Simulation summary

| Crystal | Case | Functional | Remark | Average electrostatic potential at the top-layer atoms relative to the bottom-layer atoms [mV] |
|---|---|---|---|---|
| antiparallel bilayer of CdI2-type PbCl2 with AbC AcB stacking | site letters run upward through the stack, cations lowercase and anions uppercase | rev-vdW-DF2 with spin-orbit coupling | not checked against measurements | -78.6 |
| a parallel bilayer of GaS in AbbA BccB stacking | at +4% biaxial strain, sites lettered from the bottom, anions in capitals | HSE06 on r2SCAN+rVV10 geometries | not checked against measurements | 7.8 |